Calculated properties

Compound & Symmetry & Method & ΔH$_f$ [eV atom⁻¹] \\
\hline
tetragonal Cu$_{16}$Be$_7$SnGeSi$_7$Te$_{32}$ & #111 & HSEsol & -0.22 \\